Calculated properties

* Y2Sc6Ge2S7 [P-31m, #162]: a learned potential, on a structure that the potential relaxed and DFT didn't volume after relaxation with a machine-learning interatomic potential instead of DFT 20.17 Å³/atom, ΔE_f with both energy and relaxation from an ML potential instead of DFT -1.915 eV per atom, MLIP energy above competing phases (MLIP-relaxed structure, no DFT relaxation) 9 meV/atom
* Ca4Bi2Se [Fd-3m, #227]: a learned potential, on a structure that the potential relaxed and DFT didn't volume after relaxation with a machine-learning interatomic potential instead of DFT 38.00 Å³/atom, ΔE_f with both energy and relaxation from an ML potential instead of DFT -1.139 eV per atom, MLIP energy above competing phases (MLIP-relaxed structure, no DFT relaxation) 229 meV/atom
* Y3CuO6 [P-1, #2]: a learned potential, on a structure that the potential relaxed and DFT didn't volume after relaxation with a machine-learning interatomic potential instead of DFT 12.73 Å³/atom, ΔE_f with both energy and relaxation from an ML potential instead of DFT -3.146 eV per atom, MLIP energy above competing phases (MLIP-relaxed structure, no DFT relaxation) 27 meV/atom
* Mg2Be17 [R-3m]: a learned potential, on a structure that the potential relaxed and DFT didn't volume after relaxation with a machine-learning interatomic potential instead of DFT 9.27 Å³/atom, ΔE_f with both energy and relaxation from an ML potential instead of DFT 0.060 eV per atom, MLIP energy above competing phases (MLIP-relaxed structure, no DFT relaxation) 60 meV/atom
* Tc3Si [P4/mmm, #123]: a learned potential, on a structure that the potential relaxed and DFT didn't volume after relaxation with a machine-learning interatomic potential instead of DFT 13.45 Å³/atom, ΔE_f with both energy and relaxation from an ML potential instead of DFT -0.240 eV per atom, MLIP energy above competing phases (MLIP-relaxed structure, no DFT relaxation) 70 meV/atom
* Zr30PtAu11C27 [P-3]: a learned potential, on a structure that the potential relaxed and DFT didn't volume after relaxation with a machine-learning interatomic potential instead of DFT 13.99 Å³/atom, ΔE_f with both energy and relaxation from an ML potential instead of DFT -0.849 eV per atom, MLIP energy above competing phases (MLIP-relaxed structure, no DFT relaxation) 64 meV/atom
* TaWC2 [R3m, #160]: a learned potential, on a structure that the potential relaxed and DFT didn't volume after relaxation with a machine-learning interatomic potential instead of DFT 10.73 Å³/atom, ΔE_f with both energy and relaxation from an ML potential instead of DFT -0.310 eV per atom, MLIP energy above competing phases (MLIP-relaxed structure, no DFT relaxation) 153 meV/atom
* BaSr4Si2HI [I4/mcm]: a learned potential, on a structure that the potential relaxed and DFT didn't volume after relaxation with a machine-learning interatomic potential instead of DFT 32.70 Å³/atom, ΔE_f with both energy and relaxation from an ML potential instead of DFT -0.650 eV per atom, MLIP energy above competing phases (MLIP-relaxed structure, no DFT relaxation) 119 meV/atom
* Sn4As2Se [R-3m, #166]: a learned potential, on a structure that the potential relaxed and DFT didn't volume after relaxation with a machine-learning interatomic potential instead of DFT 25.37 Å³/atom, ΔE_f with both energy and relaxation from an ML potential instead of DFT -0.186 eV per atom, MLIP energy above competing phases (MLIP-relaxed structure, no DFT relaxation) 26 meV/atom
* KWN2 [P63/mmc, #194]: a learned potential, on a structure that the potential relaxed and DFT didn't volume after relaxation with a machine-learning interatomic potential instead of DFT 12.43 Å³/atom, ΔE_f with both energy and relaxation from an ML potential instead of DFT -0.254 eV per atom, MLIP energy above competing phases (MLIP-relaxed structure, no DFT relaxation) 169 meV/atom
* ZrAlGe [P4/nmm, #129]: a learned potential, on a structure that the potential relaxed and DFT didn't volume after relaxation with a machine-learning interatomic potential instead of DFT 17.89 Å³/atom, ΔE_f with both energy and relaxation from an ML potential instead of DFT -0.559 eV per atom, MLIP energy above competing phases (MLIP-relaxed structure, no DFT relaxation) 81 meV/atom
* Co8Si2BP5 [Pm, #6]: a learned potential, on a structure that the potential relaxed and DFT didn't volume after relaxation with a machine-learning interatomic potential instead of DFT 10.95 Å³/atom, ΔE_f with both energy and relaxation from an ML potential instead of DFT -0.502 eV per atom, MLIP energy above competing phases (MLIP-relaxed structure, no DFT relaxation) 61 meV/atom
* LiZr3Pd2 [Fd-3m, #227]: a learned potential, on a structure that the potential relaxed and DFT didn't volume after relaxation with a machine-learning interatomic potential instead of DFT 18.01 Å³/atom, ΔE_f with both energy and relaxation from an ML potential instead of DFT -0.376 eV per atom, MLIP energy above competing phases (MLIP-relaxed structure, no DFT relaxation) 110 meV/atom
* Sr3Cu2F12 [Ia-3d, #230]: a learned potential, on a structure that the potential relaxed and DFT didn't volume after relaxation with a machine-learning interatomic potential instead of DFT 14.75 Å³/atom, ΔE_f with both energy and relaxation from an ML potential instead of DFT -2.884 eV per atom, MLIP energy above competing phases (MLIP-relaxed structure, no DFT relaxation) 31 meV/atom
* Ba3TaF11 [Fmmm, #69]: a learned potential, on a structure that the potential relaxed and DFT didn't volume after relaxation with a machine-learning interatomic potential instead of DFT 16.07 Å³/atom, ΔE_f with both energy and relaxation from an ML potential instead of DFT -3.923 eV per atom, MLIP energy above competing phases (MLIP-relaxed structure, no DFT relaxation) 19 meV/atom
* Ca5Nd4Ge10 [Amm2, #38]: a learned potential, on a structure that the potential relaxed and DFT didn't volume after relaxation with a machine-learning interatomic potential instead of DFT 23.94 Å³/atom, ΔE_f with both energy and relaxation from an ML potential instead of DFT -0.721 eV per atom, MLIP energy above competing phases (MLIP-relaxed structure, no DFT relaxation) 40 meV/atom